Crystal  Symmetry  Theory  Shear modulus (Hill average) [GPa]  Young's modulus (Hill average) [GPa]  Elastic constant C11 [GPa]  Elastic constant C12 [GPa]  Elastic constant C13 [GPa]  Elastic constant C33 [GPa]
MgNi₂Cu₃ intermetallic  No. 191  EAM (force field)  45.75  123.2  196.1  99.69  100.7  208.9